Simulation summary

HfTaS2Se2 (P3m1, No. 156), Cl_S center (next to 3 Hf), substitution level 1/8 by optB88-vdW (remark: doubtful: it includes the strain energy of another functional's geometry) → ΔE_sub 0.02 eV
In2AlP2As (Cm, No. 8) by evGW@r2SCAN → calculated widest band gap in the vicinity of the Fermi level 1.722 eV, calculated gap between the highest occupied and lowest unoccupied levels 1.722 eV